First-principles data

HSE06 with spin–orbit coupling gives conduction electrons in weberite Ca$_{2}$Sb$_{2}$O$_{7}$ a Seebeck coefficient at 900 K and a carrier concentration of 1e+18 cm⁻³ of -498 uV/K, a Seebeck coefficient at 900 K and a carrier concentration of 1e+19 cm⁻³ of -303 uV/K and a Seebeck coefficient at 900 K and a carrier concentration of 1e+20 cm⁻³ of -128 uV/K. r²SCAN with spin–orbit coupling predicts that conduction electrons in ordered Mg$_{0.75}$Cd$_{0.25}$Se [P$\bar{4}$3m] has a Seebeck coefficient at 900 K and a carrier concentration of 1e+18 cm⁻³ of -432 uV/K, a Seebeck coefficient at 900 K and a carrier concentration of 1e+19 cm⁻³ of -240 uV/K and a Seebeck coefficient at 900 K and a carrier concentration of 1e+20 cm⁻³ of -88 uV/K. HSE06 with spin–orbit coupling gives conduction electrons in Sr$_{2}$HfSnO$_{6}$ [P2$_{1}$/c] a Seebeck coefficient at 900 K and a carrier concentration of 1e+18 cm⁻³ of -544 uV/K, a Seebeck coefficient at 900 K and a carrier concentration of 1e+19 cm⁻³ of -349 uV/K, a Seebeck coefficient at 900 K and a carrier concentration of 1e+20 cm⁻³ of -183 uV/K and a Seebeck coefficient at 900 K and a carrier concentration of 1e+21 cm⁻³ of -93 uV/K. HSE06 with spin–orbit coupling gives conduction electrons in PdF$_{4}$ [Fdd2] (remark: The electrons are so heavy that they may hop rather than move in bands, which the calculation assumes) a Seebeck coefficient at 900 K and a carrier concentration of 1e+18 cm⁻³ of -858 uV/K, a Seebeck coefficient at 900 K and a carrier concentration of 1e+19 cm⁻³ of -660 uV/K, a Seebeck coefficient at 900 K and a carrier concentration of 1e+20 cm⁻³ of -461 uV/K and a Seebeck coefficient at 900 K and a carrier concentration of 1e+21 cm⁻³ of -260 uV/K. HSE06 with spin–orbit coupling gives holes in Zr2Pt2InSb [I-42d] a Seebeck coefficient at 900 K and a carrier concentration of 1e+18 cm⁻³ of 621 uV/K, a Seebeck coefficient at 900 K and a carrier concentration of 1e+19 cm⁻³ of 492 uV/K, a Seebeck coefficient at 900 K and a carrier concentration of 1e+20 cm⁻³ of 298 uV/K and a Seebeck coefficient at 900 K and a carrier concentration of 1e+21 cm⁻³ of 121 uV/K. HSE06 with spin–orbit coupling predicts that holes in La$_{2}$MgPdO$_{6}$ [P2$_{1}$/c] has a Seebeck coefficient at 900 K and a carrier concentration of 1e+18 cm⁻³ of 825 uV/K, a Seebeck coefficient at 900 K and a carrier concentration of 1e+19 cm⁻³ of 627 uV/K, a Seebeck coefficient at 900 K and a carrier concentration of 1e+20 cm⁻³ of 429 uV/K and a Seebeck coefficient at 900 K and a carrier concentration of 1e+21 cm⁻³ of 232 uV/K. HSE06 with spin–orbit coupling predicts that electrons in K5AuAs2 [P63/mmc] has a Seebeck coefficient at 900 K and a carrier concentration of 1e+18 cm⁻³ of -464 uV/K, a Seebeck coefficient at 900 K and a carrier concentration of 1e+19 cm⁻³ of -283 uV/K and a Seebeck coefficient at 900 K and a carrier concentration of 1e+20 cm⁻³ of -119 uV/K. HSE06 with spin–orbit coupling gives holes in Ba5BiSbO2 [P4/mmm] a Seebeck coefficient at 900 K and a carrier concentration of 1e+18 cm⁻³ of 149 uV/K, a Seebeck coefficient at 900 K and a carrier concentration of 1e+19 cm⁻³ of 335 uV/K, a Seebeck coefficient at 900 K and a carrier concentration of 1e+20 cm⁻³ of 182 uV/K and a Seebeck coefficient at 900 K and a carrier concentration of 1e+21 cm⁻³ of 71 uV/K.